DFT results

monoclinic In₃AlSc₂N₆ in C2/m, shear strain of +1.12% between the [100] and [010] directions; LDA; direction-averaged hole mass mh (harmonic mean) 0.482 m₀; strain energy per atom 0.611 meV atom⁻¹; shear stress σs 1.559 GPa
monoclinic Al₃PAs₂ in Cc; PBE+D3; direction-averaged hole mass mh (harmonic mean) 0.278 m₀
B3 AlP; revPBE; direction-averaged hole mass mh (harmonic mean) 0.345 m₀
Sc3AlIn2N6 in P31m; PBEsol; direction-averaged hole mass mh (harmonic mean) 1.448 m₀
ZnInAlO4 in Imma; r2SCAN; direction-averaged hole mass mh (harmonic mean) 1.363 m₀
β-quartz GeO2 in P6222; PBE (remark: doubtful); direction-averaged hole mass mh (harmonic mean) 3.593 m₀
MgHgS2 in P-4m2; LDA; direction-averaged hole mass mh (harmonic mean) 0.297 m₀
SbNbC₂, atomically thin sheet, -2.4% in-plane uniaxial strain perpendicular to the shortest lattice vector; PBEsol; direction-averaged hole mass mh (harmonic mean) 0.611 m₀; strain energy per atom 5.958 meV atom⁻¹; σ2D (uniaxial, tensile positive) -3.139 N/m
tetragonal Ti₂SnBa₃O₉ in P4/mmm; PBE (remark: doubtful); direction-averaged hole mass mh (harmonic mean) 1.200 m₀
tetragonal ZrHfGe₂O₈ in I4̄m2; SCAN; direction-averaged hole mass mh (harmonic mean) 2.347 m₀
hexagonal NbAlC₂ in P6₃mc; PBEsol (remark: doubtful: the gap is so narrow that the bands may be inverted); direction-averaged hole mass mh (harmonic mean) 0.548 m₀
tetragonal Au₂LiCsCl₆ in I4̄m2; r2SCAN; direction-averaged hole mass mh (harmonic mean) 0.198 m₀